formula, space group, theory, remark, mixing energy relative to WMoS2Se2 and NbMoS2Se2 in the P-6m2 structure [meV atom⁻¹]
Nb2WMo3S6Se6, "P-62m, No. 189", MACE-MPA-0 (machine-learned potential), doubtful: it includes the strain energy of another functional's geometry, -6.113